| crystal | space group | system | method | remark | initial-state shift in Ge 2p core-electron binding energy (ΔCEBE) from its perfect-crystal value, for a single atom 4.3 Å from the defect center [eV] | Ge 2p core-electron binding energy shift ΔCEBE referenced to defect-free bulk (initial-state model, mean of 2 atoms at a distance of 4.4 Å from the defect centre) [eV] | initial-state Ge 2p core-level binding energy shift relative to the pristine crystal, averaged over 2 atoms at 4.5 Å from the defect center (lower value of 2 inequivalent site types at that distance) [eV] | initial-state Ge 2p core-level binding energy shift relative to the pristine crystal for an atom 4.5 Å from the defect center (higher value of 2 inequivalent site types at that distance) [eV] | Ge 2p core-electron binding energy shift ΔCEBE referenced to defect-free bulk (initial-state model, mean of 2 atoms at a distance of 4.6 Å from the defect centre) [eV] |
|---|---|---|---|---|---|---|---|---|---|
| diamond-cubic Ge | Fd-3m | In on Ge's site next to interstitial H, at the measured lattice, charge 0 | r2SCAN meta-GGA | such values missed their lab check; one k-point can split like atoms by about 0.3 eV | -0.07 | 0.06 | -0.05 | 0.06 | 0.07 |